* a shorted capacitor of polar (Pca21) Hf0.5Zr0.5O2 (111) between Pt(111) electrodes, 6 cation planes thick, ordered alloy, fcc Pt strained to fit the film, abrupt single-domain model, polarization counted from cubic fluorite, with Si in place of all the outermost cations at its top interface, polarized toward the top interface, planes counted from the interface that the polarization points away from: r2SCAN+rVV10 (remark: not checked against measurements; an electrode reconstructed) out-of-plane polar cation–anion displacement in cation layer 1 0.10 Å, out-of-plane polar cation–anion displacement in cation layer 2 0.15 Å, out-of-plane polar cation–anion displacement in cation layer 3 0.14 Å, out-of-plane polar cation–anion displacement in cation layer 4 0.15 Å, out-of-plane polar cation–anion displacement in cation layer 5 0.16 Å, out-of-plane polar cation–anion displacement in cation layer 6 0.18 Å